First-principles data

amorphous In-Ga-Zn oxide (In:Ga:Zn = 1:3:2), Zn atom (neighbours O at 1.97, 1.97, 2.01 and 2.10 Å; nearest metal Ga at 3.11 Å; 3.7 Å from the defect) at an O vacancy holding one H (charge 0; as H on metal; the missing O was bonded to 2 Ga and 1 Zn; nearest metals Zn at 1.4 Å, Ga at 1.9 Å, Ga at 2.3 Å, Zn at 3.1 Å and Zn at 3.7 Å) / DFT (r2SCAN) (remark: not checked against measurements; a learned potential made the glass; the isotropic part lacks core polarization; this form is never the stable one in HSE06) / isotropic ⁶⁷Zn hyperfine coupling 13.1 MHz / principal ⁶⁷Zn hyperfine value (smallest in size) 12.0 MHz / principal ⁶⁷Zn hyperfine value (middle in size) 12.2 MHz / principal ⁶⁷Zn hyperfine value (largest in size) 15.1 MHz
amorphous InGaZnO4 quenched at 270 K/ps, Zn atom (neighbours O at 1.88, 1.96, 2.00 and 2.00 Å; nearest metal In at 3.07 Å; 2.68 Å from the defect) at interstitial H (charge 0; as H on metal; nearest metals Zn at 1.8 Å, Ga at 2.0 Å, Zn at 2.7 Å, In at 3.1 Å and Ga at 3.1 Å) / LAK on r²SCAN geometries (remark: a learned potential made the glass; the structure isn't a minimum in HSE06; the isotropic part lacks core polarization; this form is never the stable one in HSE06) / isotropic ⁶⁷Zn hyperfine coupling -8.6 MHz / principal ⁶⁷Zn hyperfine value (smallest in size) -8.4 MHz / principal ⁶⁷Zn hyperfine value (middle in size) -8.5 MHz / principal ⁶⁷Zn hyperfine value (largest in size) -8.9 MHz
amorphous ternary oxide containing gallium and zinc in a mole ratio of 1 to 1, Zn atom (neighbours O at 1.90, 1.97 and 1.99 Å; nearest metal Ga at 2.90 Å; 1.87 Å from the defect) with the most spin in its sphere at an O vacancy (charge +1; the missing O was bonded to 1 Ga and 3 Zn; nearest metals Zn at 1.9 Å, Zn at 1.9 Å, Ga at 2.0 Å, Zn at 2.1 Å and Zn at 3.7 Å) / LAK on r²SCAN geometries (remark: not checked against measurements; a learned potential made the glass; the isotropic part lacks core polarization; this form is never the stable one in HSE06) / isotropic ⁶⁷Zn hyperfine coupling 128 MHz / principal ⁶⁷Zn hyperfine value (smallest in size) 119 MHz / principal ⁶⁷Zn hyperfine value (middle in size) 121 MHz / principal ⁶⁷Zn hyperfine value (largest in size) 143 MHz
amorphous ternary oxide containing gallium and zinc in a mole ratio of 1 to 5, Zn atom (neighbours O at 1.90, 1.97 and 1.99 Å; nearest metal Zn at 2.90 Å; 1.99 Å from the defect) with the most spin in its sphere at an O vacancy (charge +1; the missing O was bonded to 4 Zn; nearest metals Zn at 2.0 Å, Zn at 2.0 Å, Zn at 2.1 Å, Zn at 2.2 Å and Zn at 2.8 Å) / HSE06 on r²SCAN geometries (remark: not checked against measurements; a learned potential made the glass; it may ionize in a larger cell; the isotropic part lacks core polarization; this form is never the stable one in HSE06) / isotropic ⁶⁷Zn hyperfine coupling 150 MHz / principal ⁶⁷Zn hyperfine value (smallest in size) 144 MHz / principal ⁶⁷Zn hyperfine value (middle in size) 145 MHz / principal ⁶⁷Zn hyperfine value (largest in size) 161 MHz
amorphous mixed oxide of indium, gallium and zinc in the atomic proportions 5:1:3, Zn atom (neighbours O at 1.89, 1.90 and 1.91 Å; nearest metal In at 3.15 Å; 2.27 Å from the defect) at an O vacancy (charge +1; the missing O was bonded to 2 In, 1 Ga and 1 Zn; nearest metals In at 2.1 Å, Zn at 2.3 Å, In at 2.6 Å, In at 3.2 Å and Ga at 3.2 Å) / DFT (r2SCAN) (remark: not checked against measurements; a learned potential made the glass; it may ionize in a larger cell; the isotropic part lacks core polarization; this form is never the stable one in HSE06) / isotropic ⁶⁷Zn hyperfine coupling 23.9 MHz / principal ⁶⁷Zn hyperfine value (smallest in size) 20.2 MHz / principal ⁶⁷Zn hyperfine value (middle in size) 20.9 MHz / principal ⁶⁷Zn hyperfine value (largest in size) 30.5 MHz
amorphous mixed oxide of indium, gallium and zinc in the atomic proportions 1:3:6, Zn atom (neighbours O at 1.90, 1.95, 2.05 and 2.07 Å; nearest metal Zn at 2.83 Å; 4.55 Å from the defect) at an O vacancy (charge +1; the missing O was bonded to 1 In, 2 Ga and 1 Zn; nearest metals Ga at 1.7 Å, Zn at 2.2 Å, In at 2.6 Å, Ga at 2.8 Å and Ga at 3.1 Å) / LAK on r²SCAN geometries (remark: not checked against measurements; a learned potential made the glass; the isotropic part lacks core polarization; this form is never the stable one in HSE06) / isotropic ⁶⁷Zn hyperfine coupling 16.8 MHz / principal ⁶⁷Zn hyperfine value (smallest in size) 16.0 MHz / principal ⁶⁷Zn hyperfine value (middle in size) 16.4 MHz / principal ⁶⁷Zn hyperfine value (largest in size) 18.0 MHz
amorphous ternary oxide containing gallium and zinc in a mole ratio of 1 to 2, Zn atom (neighbours O at 1.96, 1.98, 1.99 and 2.02 Å; nearest metal Zn at 2.91 Å; 2.9 Å from the defect) at interstitial H (charge 0; as H on metal; nearest metals Zn at 1.6 Å, Zn at 1.7 Å, Ga at 2.6 Å, Zn at 2.7 Å and Zn at 2.9 Å) / HSE06 on r²SCAN geometries (remark: a learned potential made the glass; the structure isn't a minimum in HSE06; the isotropic part lacks core polarization; this form is never the stable one in HSE06) / isotropic ⁶⁷Zn hyperfine coupling -8.5 MHz / principal ⁶⁷Zn hyperfine value (smallest in size) -8.0 MHz / principal ⁶⁷Zn hyperfine value (middle in size) -8.5 MHz / principal ⁶⁷Zn hyperfine value (largest in size) -9.1 MHz
amorphous mixed oxide of indium, gallium and zinc in the atomic proportions 5:1:6, Zn atom (neighbours O at 1.97, 2.00 and 2.07 Å; nearest metal Zn at 2.86 Å; 1.85 Å from the defect) at an O vacancy (charge +1; the missing O was bonded to 4 Zn; nearest metals Zn at 1.8 Å, Zn at 1.8 Å, Zn at 1.9 Å, Zn at 2.1 Å and Ga at 3.4 Å) / DFT (r2SCAN) (remark: not checked against measurements; a learned potential made the glass; it may ionize in a larger cell; the isotropic part lacks core polarization; this form is never the stable one in HSE06) / isotropic ⁶⁷Zn hyperfine coupling 92.0 MHz / principal ⁶⁷Zn hyperfine value (smallest in size) 86.0 MHz / principal ⁶⁷Zn hyperfine value (middle in size) 90.0 MHz / principal ⁶⁷Zn hyperfine value (largest in size) 101 MHz